Calculated properties

At the HSE06 hybrid DFT level, V_La in hexagonal La₂O₃ (P3̄m1, no. 164) (remark: shallow levels aren't counted) shows a lowest stable charge of -3 e.
At the HSE06 hybrid DFT level, the V_Al-C_Al complex in α-Al₂O₃ (R3̄c, no. 167) (remark: the host may rearrange around C_Al–v_Al(-7); C_Al–v_Al(-7) may not be converged; shallow levels aren't counted) shows a lowest stable charge of -7 e.
At the HSE06 hybrid DFT level, the Hᵢ-V_O complex in periclase (MgO) (remark: the atom fills the vacancy; shallow levels aren't counted) shows a lowest stable charge of 1 e.
According to HSE06 hybrid DFT, the V_Ge-Sb_Ge complex in rutile GeO₂ (P4₂/mnm, no. 136) (remark: shallow levels aren't counted) has a lowest stable charge of -3 e.
According to HSE06 hybrid DFT, the V_Zr-V_O complex in HfZrO₄ (Pc, no. 7) (ordered alloy) (remark: v_O–v_Zr(-6) may not be converged; shallow levels aren't counted) has a lowest stable charge of -6 e.
According to HSE06 hybrid DFT, the Mg_Hf-Mg_Hf complex in monoclinic HfO₂ (P2₁/c, no. 14) (remark: Mg_Hf–Mg_Hf(-4) may not be converged; shallow levels aren't counted) has a lowest stable charge of -4 e.
At the HSE06 hybrid DFT level, the Gaᵢ-C_O complex in monoclinic Ga₂O₃ (remark: shallow levels aren't counted) shows a lowest stable charge of 1 e.
According to HSE06 hybrid DFT, the V_O-C_Si complex in alpha-quartz SiO₂ (remark: some electrons of C_Si–v_O(-3) may be the host's own; C_Si–v_O(-3) may not be converged; shallow levels aren't counted) has a lowest stable charge of -3 e.
At the HSE06 hybrid DFT level, the Cl_O-Al_Zr complex in baddeleyite (ZrO₂) (remark: shallow levels aren't counted) shows a lowest stable charge of -1 e.
At the HSE06 hybrid DFT level, the V_As-S_As complex in zinc blende GaAs (F4̄3m, no. 216) (remark: S_As–v_As(-1) can rearrange into a lower defect; the host may rearrange around S_As–v_As(-1); S_As–v_As can rearrange into a lower defect; shallow levels aren't counted) shows a lowest stable charge of -1 e.